Simulation summary

DFT (r2SCAN) run on Ta1 W4 Zr1 [F-43m] (remark: metallic, and in good metals electrons carry most of the heat) finished: ratio of bulk to shear moduli (K/G) = 2.42, longitudinal speed of sound = 4.96 km s⁻¹, shear sound velocity = 2.56 km s⁻¹, Debye velocity = 2.87 km s⁻¹, Debye characteristic temperature = 327 K, minimum lattice contribution to the thermal conductivity = 0.82 W/mK
r2SCAN+rVV10 run on Cl6 In1 Np1 Rb1 [P42nm] finished: in-plane (ab) electron effective mass = 32 m_e
DFT (r2SCAN) run on Ir1 K3 O6 Pb1 [R-3c] finished: occupation n_5d per Ir atom = 6.2, iridium 5d band centre (filled states only, valence band top at zero) = -4.46 eV, occupation n_2p per O atom = 4.9, oxygen 2p band centre (filled states only, valence band top at zero) = -2.83 eV
DFT (r2SCAN) run on Ga2 Sn3 [R-3c] finished: worst-axis resistivity scaling figure of merit ρ_0 × λ = 12.1 ×10⁻¹⁶ Ω m²